First-principles data

reaction Ni(tmeda)Cl2* → Ni(tmeda)Cl* + Cl* on Al-terminated Ni2Al3(10-11), tmeda: tetramethylethylenediamine by rev-vdW-DF2 (remark: this method puts whole depositions too far uphill) -> ΔE_rxn (species adsorbed separately) -0.62 eV